Computed values

HgCu₂SiTe₃S in No. 8
functional: HSE06
computed band gap: 0.79 eV